With r2SCAN meta-GGA, we obtain for the B-O pair (interstitial B and interstitial O) in Ru [P63/mmc] (96-site supercell, 4.85 Å apart, sharing no host neighbours, B beside 6 Ru, O beside 4 Ru) a change in relaxation volume upon pair formation of -0.1 Å^3, a maximum displacement d_max of the host atoms of 0.39 Å, a partial charge on boron from Bader analysis of -0.04 e, a minimum B-Ru distance of 2.00 Å, a partial charge on oxygen from Bader analysis of -0.96 e and a minimum O-Ru distance of 1.88 Å. With r²SCAN+rVV10 on r²SCAN geometries, we obtain for an extra Co atom in amorphous SrTiO3 (charge 0, mean over cells' lowest sites) (remark: not checked against measurements; a learned potential made the glass) an incorporation energy with respect to bulk Co of 1.93 eV and a solution energy with a gas-phase Co atom as reference of -2.96 eV. With HSE06 on r²SCAN geometries, we obtain for an In atom (with a share of the trapped electrons; neighbours O at 2.07, 2.11 and 2.19 Å; nearest metal In at 2.75 Å; 4.09 Å from the defect) at interstitial H (charge -1; as a hydroxyl; nearest metals Zn at 2.5 Å, In at 2.6 Å, Zn at 2.9 Å, In at 2.9 Å and Zn at 3.4 Å) in a-In–Ga–Zn–O with cation ratio In:Ga:Zn = 1:1:4 (remark: such values missed their lab check, which had only other elements; a learned potential made the glass; metals trap two of the electrons, and in HSE06 such forms are almost never as stable as charge +1; includes a lasting rearrangement of the glass) a ¹¹⁵In quadrupolar coupling constant C_Q of 256 MHz and an EFG asymmetry parameter η of 0.80. Calculations on HCOOH on GaN(0001) where each top Ga atom carries either NH₂ (three in four) or NH₃ (one in four) (non-dissociative adsorption, θ = 0.95 nm⁻²) with HSE06-D3//r²SCAN+rVV10 (remark: not checked against measurements; the slab has an unscreened polarization field; at best metastable, as a reacted form is lower in r2SCAN+rVV10) yield an energy of adsorption, negative when adsorption is favorable of -0.60 eV.